Simulation summary

[r2SCAN meta-GGA] BiTa4Na (P4/nmm): calculated electronic band gap = 0.00 eV
[HSE06 hybrid DFT] Sr3N2H4 (R-3m): calculated electronic band gap = 3.16 eV
[HSE06 hybrid DFT] Sc5La3O12 (Ia-3d): calculated electronic band gap = 5.23 eV
[HSE06 hybrid DFT] BiSr3As3 (P2_13): calculated electronic band gap = 1.49 eV
[an optimally tuned hybrid with spin-orbit coupling] normal spinel magnesium thioindate: calculated electronic band gap = 3.16 eV
[r2SCAN+rVV10] La2CaSb2 (P4/mbm): calculated electronic band gap = 0.00 eV
[HSE06 hybrid DFT] HgBe7Po6Te2 (C2): calculated electronic band gap = 2.09 eV
[r2SCAN meta-GGA] SnNa2Cs2Si11As10P2 (P1): calculated electronic band gap = 1.44 eV